Simulation summary

gaseous SiH3CH2CH2 by ωB97M-V//ωB97X-D3(BJ) (remark: not checked against measurements) => adiabatic ionisation energy 6.95 eV
a-SiO2, one CO molecule, at the transition state in the bottleneck of one simulation cell, within a ring of 9 Si and 9 O, centered 2.25 Å from the nearest atom of the unperturbed glass, shortest contact C···O 2.56 Å by r2SCAN+rVV10 (remark: a learned potential made the glass) => atoms-in-molecules (AIM) net molecular charge -0.02 e, length of the intramolecular bond (r_intra) 1.140 Å, maximum atomic displacement of the glass 0.33 Å, E_strain (glass) 0.34 eV
homogeneous gas-phase conversion of Ir(acac)(CO)2 and BH3 into IrH(CO)2 and BH2OC(CH3)(CHC(CH3)(O)) by exchange of ligands, acac: acetylacetonate by transition-state theory with Eckart tunneling on PW6B95-D3(BJ)//ωB97X-D3(BJ) (remark: not checked against measurements; overstated, as the saddle lies below the reactants) => log10(k∞/cm³ molecule⁻¹ s⁻¹) at 100 °C -10.9, log10(k∞/cm³ molecule⁻¹ s⁻¹) at 200 °C -11.4, log10(k∞/cm³ molecule⁻¹ s⁻¹) at 300 °C -11.7, log10(k∞/cm³ molecule⁻¹ s⁻¹) at 400 °C -11.9
a-GaZnO (Ga:Zn = 5:1), O atom (bonded to 2 Ga and 1 Zn; 3.09 Å from the defect) at an O vacancy holding one H (charge +1; as H on metal; the missing O was bonded to 3 Ga; nearest metals Ga at 2.0 Å, Ga at 2.4 Å, Ga at 2.5 Å, Ga at 3.1 Å and Zn at 3.5 Å) by DFT (r2SCAN) (remark: such values missed their lab check; a learned potential made the glass) => oxygen-17 quadrupolar coupling C_Q 5.18 MHz, electric field gradient asymmetry parameter 0.70
surface reaction CH3C(CH2)(CH3)N_ads → CH3C(CH3)N_ads + CH2_ads on Mo3Si(110), Si termination by r2SCAN+rVV10//rev-vdW-DF2 (remark: the same calculation in rev-vdW-DF2 missed its lab check) => activation barrier relative to the adsorbed reactant 1.38 eV
one W atom on free-standing monolayer 1H-WSe2 with one W vacancy by r2SCAN+rVV10 (remark: this method missed its lab check) => E_sheet + E_free atom − E_sheet+atom at the most stable site 13.92 eV, most favorable site energy measured from bulk tungsten -5.56 eV, energy of the lowest-energy site referenced to the adatom on the pristine sheet -12.73 eV
bixbyite Dy2O3, P interstitial defect (P_i) by DD-RSH-CAM (remark: a lower state may be missing; this method missed its lab check) => max. stable charge state q 5 e, lowest value of q among the stable charge states -3 e
gas-phase reaction SiEt4 + NH3 → SiEt3(NH2) + C2H6 by ωB97M(2)//PBE0-D3(BJ) => enthalpy of reaction at 298 K -58.8 kJ/mol
N on O's site in amorphous In2O3, at an O site originally bonded to In at 2.04 Å, In at 2.05 Å, In at 2.10 Å, Fermi level at the conduction band minimum, against ½N2 and ½O2 by hybrid DFT (HSE06) (remark: a learned potential made the glass; not checked against measurements, and a related check on crystals missed; a single hole may be bound too weakly; one site in one model; may include the glass's own relaxation) => E_form, charge state 0 4.55 eV
SiO2/Si(111), O atom (bonded to 1 H at 0.97 Å and 2 Si at 1.75 to 1.86 Å; bonded to the added H; 1.0 Å into the amorphous SiO2 from the interface) at interstitial H (charge +1; 1.2 Å into the amorphous SiO2 from the interface) in a stack by HSE06 ΔSCF (remark: atoms' shifts narrowly missed their lab check; one small model of the interface; a lower structure may be missing) => oxygen 1s binding energy minus its average over the interior of the amorphous SiO2 lacking the defect 2.52 eV
monoclinic HfO2 (P21/c), Br on O's site, on the O site with 3 Hf neighbours at a mean 2.08 Å, net spin 1 μB at charge +2 and 0 μB at charge +1 by HISS (remark: it has rearranged away from the named sites; one charge is never the lowest (negative U); such values missed their lab check) => Eem^vert (e⁻ capture, initial q = +2) 3.95 eV
amorphous phase of In-Ga-Zn-O with 10:1:1 cation stoichiometry, O atom (bonded to 3 In; 2.61 Å from the defect) at interstitial H (charge +1; as a hydroxyl; nearest metals In at 2.5 Å, In at 2.6 Å, In at 2.8 Å, In at 2.9 Å and In at 2.9 Å) by DFT (r2SCAN) (remark: such values missed their lab check; a learned potential made the glass; the structure isn't a minimum in HSE06; includes a lasting rearrangement of the glass) => oxygen-17 quadrupolar coupling C_Q 5.77 MHz, electric field gradient asymmetry parameter 0.62
tetragonal MoSi2 (I4/mmm), Ta at the Si position (Ta_Si) by LAK + defect scattering theory (remark: not checked against measurements; only the initial slope, as a whole at.% may add far less; may not be converged with the cell's size) => average residual resistivity per at.% over crystal directions, dilute limit 34.0 μΩ cm per at.%
a-Si3N4 with chemisorbed MoOF3 (NH2: 4.3 nm⁻², NH: 4.3 nm⁻², formed via N-H* + MoOF4 → N-MoOF3* + HF), H2 adsorbed, at a gas pressure of 10 Pa, in a 1.16 nm² simulation cell by transition-state theory on r2SCAN+rVV10 (remark: not checked against measurements; one patch of a glass that a learned potential made; the slab has a lower form) => log10 of the equilibrium fractional coverage by the intact molecule at 250 °C, ignoring reactions -7.9
CdS (P63mc), Cu on Cd's site at the I2 stacking fault on (0001), charge -1 by DFT (r2SCAN) (remark: not checked against measurements) => dopant segregation energy at the site closest to the fault plane, taken from the side of the polar fault with the lower dopant energy, negative values meaning segregation is favored 0.019 eV, dopant segregation energy at the most favorable site near the fault, taken from the side of the polar fault with the lower dopant energy, negative values meaning segregation is favored 0.000 eV
gaseous GeCl3(OtBu), name: (tert-butoxy)trichlorogermane by ωB97M-V//ωB97X-D3(BJ) => O 2p contribution to the orbital from which the electron is removed in vertical ionisation 56 %, C 2p contribution to the orbital from which the electron is removed in vertical ionisation 27 %, Cl 3p contribution to the orbital from which the electron is removed in vertical ionisation 8 %, H 1s contribution to the orbital from which the electron is removed in vertical ionisation 4 %, RMS radius of the orbital vacated by vertical ionization 1.8 Å
low-density amorphous InGaZnO4 (4.75 g/cm³), In atom (bonded to 5 O; 3.66 Å from the defect) at an O vacancy holding one H (charge +1; as H on metal; the missing O was bonded to 2 In and 1 Ga; nearest metals Ga at 1.9 Å, In at 2.1 Å, In at 2.5 Å, Ga at 3.3 Å and In at 3.7 Å) by DFT (r2SCAN) (remark: such values missed their lab check, which had only other elements; a learned potential made the glass) => C_Q (e²qQ/h) of ¹¹⁵In 102 MHz, electric field gradient asymmetry parameter 0.23
gas-phase reaction Si(NMe2)3(OMe) → SiH(NMe2)3 + HCHO by transition-state theory on PBE0-D3(BJ) (remark: not checked against measurements) => base-10 logarithm of the high-pressure limiting rate constant (in s⁻¹) at 200 °C -21.0, base-10 logarithm of the high-pressure limiting rate constant (in s⁻¹) at 300 °C -15.1, base-10 logarithm of the high-pressure limiting rate constant (in s⁻¹) at 400 °C -10.9
zinc-blende ZnSe (F-43m), interstitial W, with the pure elements as reservoirs by hybrid DFT (HSE06) (remark: a lower state may be missing; a hybrid suits this metal reservoir poorly; not checked against measurements) => E_form (EF at midgap) 5.19 eV, thermodynamically stable charge state at EF = E_VBM + Eg/2 2 e, formation energy E_f of the defect with charge +3 for a Fermi level at the top of the valence band 1.96 eV, formation energy E_f of the defect with charge +2 for a Fermi level at the top of the valence band 2.77 eV, formation energy E_f of the defect with charge +1 for a Fermi level at the top of the valence band 4.32 eV, formation energy E_f of the defect with charge 0 for a Fermi level at the top of the valence band 6.60 eV
interstitial H2O (molecular or as 2 OH) in a-In-Ga-Zn-O with In:Ga:Zn = 5:1:6, at a site beside a void where it rests at charge 0 as two hydroxyls, with O bonded to Zn at 2.01 Å, Zn at 2.18 Å, In at 2.21 Å, and O bonded to Ga at 2.04 Å, In at 2.35 Å, Zn at 2.38 Å by hybrid DFT (HSE06) (remark: a learned potential made the glass; not checked against measurements, and a related check on crystals missed; one site in one model; includes a lasting rearrangement of the glass) => E(2 OH) − E(intact molecule) -0.53 eV
H-occupied O vacancy in amorphous In-Zn oxide with In:Zn = 5:1, avg. over sites by DD-PBE0 + transition-state theory with r2SCAN prefactors (remark: a learned potential made the glass; not checked against measurements; only 10 of 21 sites gave a value; in r2SCAN it would probably ionise first at most sites) => common logarithm of the jump frequency in s⁻¹ for the lowest-barrier H migration step among metal cations, charge state +1, at 100 °C -7.8, common logarithm of the jump frequency in s⁻¹ for the lowest-barrier H migration step among metal cations, charge state +1, at 250 °C -1.8, common logarithm of the jump frequency in s⁻¹ for the lowest-barrier H migration step among metal cations, charge state +1, at 400 °C 1.4
amorphous Al2O3 with 7.2 OH/nm², reaction O-H* + SiHCl3 → O-SiCl3* + H2, 1.11 nm² supercell by rev-vdW-DF2//r2SCAN+rVV10 (remark: not checked against measurements; one patch of a glass that a learned potential made; other bonds change too; the slab has a lower form) => reaction energy to the adsorbed products, relative to the separated reactants -1.24 eV, reaction energy from the separated reactants to the separated products -1.22 eV, desorption energy of the gaseous by-product 0.02 eV
SiMe4 adsorbed on 4H-SiC(0001), with one OH on each top Si atom, non-dissociative adsorption, θ = 1.02 nm⁻² by ωB97M-V//r2SCAN+rVV10 (remark: not checked against measurements; an idealized termination) => energy of adsorption, negative when adsorption is favorable -0.39 eV
dissociation of adsorbed SiH3I into adsorbed SiH3 and an adsorbed I atom on Si-terminated PtSi(011) (axes b < a < c) by r2SCAN+rVV10//rev-vdW-DF2 (remark: the same calculation in rev-vdW-DF2 missed its lab check) => activation barrier relative to the adsorbed reactant 0.10 eV, energy of the activated complex relative to the reactant in the gas phase -0.44 eV
LiSr2Ge3 (Pnnm), r2SCAN structure, axes c < a < b by r2SCAN+SOC + Boltzmann transport with a constant mean free path (remark: not checked against measurements) => relative resistivity change in a transverse magnetic field (orbital effect, averaged over three axes, B times mean free path of 100 T nm) 3.7 %, relative resistivity change in a transverse magnetic field (orbital effect, averaged over three axes, B times mean free path of 1000 T nm) 130 %, orbital magnetoresistance with field parallel to current (average of three axes, B times mean free path = 100 T nm) 0.86 %, orbital magnetoresistance with field parallel to current (average of three axes, B times mean free path = 1000 T nm) 9.2 %
aqueous GeF3-SnH3 + HF reaction (Ge–Sn cleavage, GeSn cluster model), 3 extra explicit H2O, [etchant] = 1 M, associative pathway by ωB97M-V/SMD//B3LYP-D4 (remark: this method missed its lab check; no saddle was found, so a constrained structure stands in for it) => electronic energy of the Ge–O bond-forming first transition state with respect to the separated reactants -14.3 kJ/mol
an isolated pair of neutral Na and Tc atoms, lowest electronic state found, head-on collision, by centre-of-mass energy by scalar-relativistic MP2 (remark: not checked against measurements; less sure, as one determinant describes the pair poorly) => internuclear separation at closest approach for E = 1 eV 2.122 Å, internuclear separation at closest approach for E = 3 eV 1.867 Å, internuclear separation at closest approach for E = 300 eV 0.702 Å
Si40C44H60 model of a-SiC:H at 42 at% H, one CO2 molecule by r2SCAN on r2SCAN+rVV10 geometries (remark: not checked against measurements; the glass is a bond-switching model; for the intact gas, which may also react with the glass; in some cells the barrier is only a lower bound for its path) => median permeation activation energy EP (5 cells, maximum along the most favorable pathway through the glass, measured from the free gas) 2.09 eV, energy barrier for diffusion along the easiest path through the glass (highest point minus lowest-energy site, median of 5 supercells) 1.67 eV
clean GaN(10-10), reaction GaH(g) → GaH* (adsorption of a growth species), 1.32 nm² cell by ωB97M-V//r2SCAN+rVV10 (remark: not checked against measurements) => energy change on adsorption ΔE -2.39 eV
3R-MoS2 (R3m), interstitial As by hybrid DFT (HSE06) (remark: a lower state may be missing; this method missed its lab check) => (1-/1+) defect level above the top of the valence band 0.52 eV, (1-/1+) defect level below the bottom of the conduction band 0.82 eV
wurtzite GaN alloyed with Zn and Mo at 12.5% and 4.17% of the cation sites, respectively, σ = 0, single SQS configuration, Ga40Zn6Mo2N48 by r2SCAN+rVV10 => mean Z* of N normal to the c axis -2.64 e, mean transverse (Born) effective charge Z*T of N for displacement and polarization along c -2.80 e
near-interfacial V_O in an amorphous HfO2/InGa3Zn2O8 bilayer, both layers amorphous, 2.6 Å from interface 2 in a-InGa3Zn2O8, coordinated by 1 Ga, 1 In and 1 Zn, EF at the a-InGa3Zn2O8 VBM, chemical potential referenced to O2 molecules by HISS (remark: one site in one model; not converged with the cell's size; a lower structure may be missing; not checked against measurements) => E_form(q = +2) -2.98 eV